* Pd-doped Cu Σ5 (310)[001] symmetric tilt grain boundary (fcc), substituting on the most compressed Cu site, one solute atom per 0.81 nm²: DFT (r2SCAN) (remark: this method missed its lab check) E_seg vs. substitutional solute in bulk Cu (E_seg < 0: segregation favored) 0.09 eV